We ran DFT (r2SCAN) on an In atom (bonded to 6 O; 3.08 Å from the defect) at an O vacancy (charge +2; the missing O was bonded to 2 In and 1 Zn; nearest metals Zn at 1.9 Å, In at 1.9 Å, In at 2.3 Å, In at 3.1 Å and In at 3.2 Å) in amorphous indium gallium zinc oxide with an atomic ratio of In:Ga:Zn = 4:1:1 (remark: not checked against measurements; a learned potential made the glass; without the cell's charged background, about 0.2 eV higher per unit of positive charge; with the core hole its sign may differ) and found that its initial-state In 1s binding-energy shift (relative to its element's mean in the defect-free film) is 0.34 eV and its initial-state In 1s binding-energy shift (relative to the same atom without the defect) is 0.14 eV.
When an In atom (with a share of the trapped electrons; neighbours O at 2.09, 2.13, 2.17 and 2.32 Å; nearest metal Ga at 2.59 Å; 1.65 Å from the defect) at an O vacancy (charge 0; the missing O was bonded to 3 In and 1 Ga; nearest metals In at 1.7 Å, Ga at 2.1 Å, In at 2.3 Å, In at 2.4 Å and Ga at 3.0 Å) in amorphous In-Ga-O with In:Ga = 1:2 is calculated with DFT (r2SCAN) (remark: not checked against measurements; a learned potential made the glass; with the core hole its sign may differ), the initial-state In 1s binding-energy shift (relative to its element's mean in the defect-free film) is 0.09 eV and the initial-state In 1s binding-energy shift (relative to the same atom without the defect) is 0.20 eV.
We ran DFT (r2SCAN) on an In atom (bonded to 6 O; 2.67 Å from the defect) at interstitial H (charge +1; as a hydroxyl; nearest metals In at 2.6 Å, Ga at 2.7 Å, In at 2.7 Å, In at 3.3 Å and In at 3.4 Å) in amorphous In-Ga-Zn oxide (In:Ga:Zn = 10:1:1) (remark: not checked against measurements; a learned potential made the glass; includes a lasting rearrangement of the glass; without the cell's charged background, about 0.2 eV higher per unit of positive charge; with the core hole its sign may differ) and found that its initial-state In 1s binding-energy shift (relative to its element's mean in the defect-free film) is 0.05 eV and its initial-state In 1s binding-energy shift (relative to the same atom without the defect) is -0.06 eV.
When an In atom (bonded to 6 O; 3.98 Å from the defect) at interstitial H (charge -1; as H on metal; nearest metals Zn at 1.7 Å, In at 1.9 Å, In at 2.7 Å, In at 3.3 Å and Ga at 3.3 Å) in amorphous In-Ga-Zn oxide (In:Ga:Zn = 5:1:3) is calculated with DFT (r2SCAN) (remark: not checked against measurements; a learned potential made the glass; usually not the lowest form at this charge; without the cell's charged background, about 0.2 eV higher per unit of positive charge; with the core hole its sign may differ), the initial-state In 1s binding-energy shift (relative to its element's mean in the defect-free film) is -0.38 eV and the initial-state In 1s binding-energy shift (relative to the same atom without the defect) is -0.13 eV.
We ran DFT (r2SCAN) on an In atom (bonded to 6 O; to 7 O without the defect; 2.53 Å from the defect) at an O vacancy (charge 0; the missing O was bonded to 2 In and 2 Ga; nearest metals Ga at 1.5 Å, Ga at 1.7 Å, In at 2.5 Å, In at 2.7 Å and In at 3.6 Å) in amorphous In-Ga-O with In:Ga = 3:1 (remark: not checked against measurements; a learned potential made the glass; with the core hole its sign may differ) and found that its initial-state In 1s binding-energy shift (relative to its element's mean in the defect-free film) is -0.29 eV and its initial-state In 1s binding-energy shift (relative to the same atom without the defect) is 0.03 eV.
We ran DFT (r2SCAN) on an In atom (with a share of the trapped electrons; neighbours O at 2.10, 2.24 and 2.28 Å; nearest metal Ga at 2.63 Å; 2.55 Å from the defect) at interstitial H (charge -1; as a hydroxyl; nearest metals In at 2.6 Å, In at 2.6 Å, In at 2.6 Å, Ga at 2.8 Å and In at 2.9 Å) in amorphous In-Ga-O with In:Ga = 2:1 (remark: not checked against measurements; a learned potential made the glass; it may ionize in a larger cell; metals trap two of the electrons, and in HSE06 such forms are almost never as stable as charge +1; without the cell's charged background, about 0.2 eV higher per unit of positive charge; with the core hole its sign may differ) and found that its initial-state In 1s binding-energy shift (relative to its element's mean in the defect-free film) is 0.35 eV and its initial-state In 1s binding-energy shift (relative to the same atom without the defect) is -0.37 eV.
When an In atom (bonded to 6 O; 3.71 Å from the defect) at an O vacancy holding two H (charge 0; as two H on metals; the missing O was bonded to 2 In and 2 Zn; nearest metals In at 2.2 Å, In at 2.2 Å, Zn at 2.4 Å, Zn at 3.1 Å and Zn at 3.1 Å) in amorphous indium gallium zinc oxide with an atomic ratio of In:Ga:Zn = 2:1:3 is calculated with DFT (r2SCAN) (remark: not checked against measurements; a learned potential made the glass; with the core hole its sign may differ), the initial-state In 1s binding-energy shift (relative to its element's mean in the defect-free film) is 0.25 eV and the initial-state In 1s binding-energy shift (relative to the same atom without the defect) is -0.05 eV.
When an In atom (bonded to 5 O; to 6 O without the defect; 3.49 Å from the defect) at an O vacancy with one H 4.6 Å away (charge +1; as H on metal; the missing O was bonded to 1 In and 3 Zn; the metals nearest to the vacant site are Zn at 1.9 Å, Zn at 2.3 Å, In at 2.6 Å, Zn at 2.9 Å and Ga at 3.2 Å) in a-InGaZnO4 model prepared by cooling at 270 K/ps is calculated with DFT (r2SCAN) (remark: not checked against measurements; a learned potential made the glass; includes a lasting rearrangement of the glass; without the cell's charged background, about 0.2 eV higher per unit of positive charge; with the core hole its sign may differ), the initial-state In 1s binding-energy shift (relative to its element's mean in the defect-free film) is -0.28 eV and the initial-state In 1s binding-energy shift (relative to the same atom without the defect) is -0.39 eV.
When an In atom (neighbours O at 2.05, 2.08, 2.10, 2.12 and 2.17 Å; nearest metal Zn at 3.13 Å; 2.7 Å from the defect) at an O vacancy (charge +2; the missing O was bonded to 4 In; nearest metals In at 2.3 Å, In at 2.7 Å, In at 2.7 Å, In at 2.8 Å and In at 3.4 Å) in amorphous In-Zn-O with In:Zn = 5:1 is calculated with DFT (r2SCAN) (remark: not checked against measurements; a learned potential made the glass; without the cell's charged background, about 0.2 eV higher per unit of positive charge; with the core hole its sign may differ), the initial-state In 1s binding-energy shift (relative to its element's mean in the defect-free film) is -0.12 eV and the initial-state In 1s binding-energy shift (relative to the same atom without the defect) is 0.38 eV.
We ran DFT (r2SCAN) on an In atom (bonded to 5 O; 3.20 Å from the defect) at interstitial H (charge -1; as a hydroxyl; nearest metals Ga at 2.3 Å, Ga at 2.6 Å, Zn at 2.6 Å, Ga at 2.7 Å and In at 2.9 Å) in amorphous indium gallium zinc oxide with an atomic ratio of In:Ga:Zn = 3:2:1 (remark: not checked against measurements; a learned potential made the glass; it may ionize in a larger cell; metals trap two of the electrons, and in HSE06 such forms are almost never as stable as charge +1; without the cell's charged background, about 0.2 eV higher per unit of positive charge; with the core hole its sign may differ) and found that its initial-state In 1s binding-energy shift (relative to its element's mean in the defect-free film) is 0.13 eV and its initial-state In 1s binding-energy shift (relative to the same atom without the defect) is -0.01 eV.
We ran DFT (r2SCAN) on an In atom (bonded to 5 O; 3.47 Å from the defect) at interstitial H (charge +1; as a hydroxyl; nearest metals Zn at 2.3 Å, Ga at 2.6 Å, Ga at 2.7 Å, In at 2.9 Å and Zn at 2.9 Å) in amorphous indium gallium zinc oxide with an atomic ratio of In:Ga:Zn = 1:1:4 (remark: not checked against measurements; a learned potential made the glass; without the cell's charged background, about 0.2 eV higher per unit of positive charge; with the core hole its sign may differ) and found that its initial-state In 1s binding-energy shift (relative to its element's mean in the defect-free film) is -0.12 eV and its initial-state In 1s binding-energy shift (relative to the same atom without the defect) is 0.05 eV.
When an In atom (bonded to 6 O; 3.76 Å from the defect) at an O vacancy holding one H (charge +1; as H on metal; the missing O was bonded to 3 In; nearest metals In at 2.1 Å, In at 2.2 Å, In at 2.5 Å, Zn at 3.1 Å and Zn at 3.1 Å) in amorphous In-Zn oxide (In:Zn = 2:1) is calculated with DFT (r2SCAN) (remark: not checked against measurements; a learned potential made the glass; without the cell's charged background, about 0.2 eV higher per unit of positive charge; with the core hole its sign may differ), the initial-state In 1s binding-energy shift (relative to its element's mean in the defect-free film) is 0.36 eV and the initial-state In 1s binding-energy shift (relative to the same atom without the defect) is 0.02 eV.